Simulation summary

compound  space group  case  functional  remark  result
RuInSn  P4/mbm  -  PBEsol+DMFT  -  maximum long-time d-shell magnetic moment in the paramagnetic phase 0.101 μB; largest instantaneous d-shell moment m_inst 1.447 μB; quasiparticle mass renormalisation 1.133
AcFBrI  -  chlorine atom occupying a fluorine lattice site in a sheet, 1/9 substitution  HISS  -  ionization potential 7.90 eV
ScMoO₄F  C2/m  neutral fluorine interstitial, relative to the pure elements, supercell of 28 atoms  mBEEF  doubtful: it includes the strain energy of another functional's geometry  formation energy 0.16 eV
Cs₂Ga₂AsPO  Cm  -  HSE06  doubtful: it includes the strain energy of another functional's geometry  formation energy referenced to the C2/m phases of Cs₂Ga₂As₂O and Cs₂Ga₂P₂O 3.155 meV/atom
Ba₂CuGa₃Ge₄  P-4m2  lanthanum atom occupying a barium lattice site, 25% La doping  HSE06  doubtful  density of states within about 0.4 eV of the Fermi energy 0.277 states/eV per atom
Ta6W5Al  Immm  -  r2SCAN+rVV10  -  volume 16.7 Å^3/atom
In₆NP₅  Pmm2  germanium atom occupying an indium lattice site (site 4 of 4), 1/12 substitution  HSE06  doubtful: it includes the strain energy of another functional's geometry  ΔE_sub 1.09 eV
U2PtC2  I4/mmm  Sr substituting for U, 1 in 10  BEEF-vdW  -  density of states within about 0.4 eV of the Fermi energy 1.558 states/eV per atom; spin polarisation in the vicinity of the Fermi level 66.33 %; net spin magnetic moment per cell 12 μB; largest atomic spin magnetic moment 1.426 μB
Lu₂CCl₂  R-3m  2D sheet, 1 monolayer  PET-OMAD-S+D3(BJ) (machine-learned potential)  -  cleavage energy 0.44 J m⁻²
La4Zn2O  I4/mmm  (001) surface, 21.8 Å film  HSE12  -  density of states within about 0.2 eV of the Fermi energy 0.432 states/eV per atom
Sc3Ir2Cu  P4/mmm  -  PBEsol  -  density of states within about 0.4 eV of the Fermi energy 0.496 states/eV per atom
(101) La₅In₃ surface  I4/mcm  11.0 Å thick layer  r2SCAN+SOC  doubtful: it includes the strain energy of another functional's geometry  surface energy γ 0.83 J m⁻²
Mo₃ReS₇Te  Pm  -  LDA  -  density of states within about 0.4 eV of the Fermi energy 0.307 states/eV per atom; largest atomic spin magnetic moment 0.001 μB
ordered BaMg₂In₁.₅Ga₀.₅  C222  zinc atom occupying an indium lattice site (4-fold site), 1/9 substitution  HSE06  -  density of states within about 0.4 eV of the Fermi energy 0.484 states/eV per atom
Ga₆NP₂As₃  Pm  carbon atom occupying a nitrogen lattice site, 1/4 substitution  PBEsol  -  ΔE_sub 1.66 eV
HfNi2Si2  I4/mmm  Ag substituting for Ni, 1 in 10  r2SCAN-L  -  density of states within about 0.4 eV of the Fermi energy 0.504 states/eV per atom
AgSnSb  F-43m  neutral hydrogen at an interstitial site, 24-atom simulation cell  r2SCAN  -  maximum host-atom displacement 0.685 angstrom
CsGaSe2  C2/c  Bi substituting for Se, 1 in 16  sX-LDA  -  computed electronic gap between occupied and empty levels 1.059 eV; net spin magnetic moment per cell 1 μB; largest atomic spin magnetic moment 0.436 μB
Mg₂ZnS₂Se  Cmc2₁  -  r2SCAN+D3(BJ)-ATM+SOC  doubtful: it includes the strain energy of another functional's geometry  formation enthalpy -1.40 eV/atom
Nb₅Cr₄Fe  P4/mmm  -  HSE03  -  magnetic moment per atom 0.40 Bohr magnetons per atom
K₃H₂GeNO₃  P-1  neutral hydrogen vacancy (site 2 of 2), 40-atom simulation cell  HSE06  -  computed maximum bandgap in the neighbourhood of the Fermi energy 2.739 eV; computed electronic gap between occupied and empty levels 2.739 eV; net spin magnetic moment per cell 1 μB; largest atomic spin magnetic moment 0.292 μB
ordered Hf₀.₂Zr₀.₆Ti₀.₂N  I4mm  fluorine atom occupying a nitrogen lattice site (next to 4 Hf and 2 Zr), 1/25 substitution  SevenNet-0 (machine-learned potential)  -  ΔE_sub 0.26 eV
ordered Hg₀.₂₅Zn₀.₇₅S₀.₅Se₀.₅  P3m1  -  HSE06  -  unit-cell parameter a 4.006 angstrom; c-axis length 26.45 angstrom
GaGe₂Sb  I-42d  neutral antimony vacancy, 32-atom simulation cell  PBEsol  -  density of states within about 0.4 eV of the Fermi energy 0.299 states/eV per atom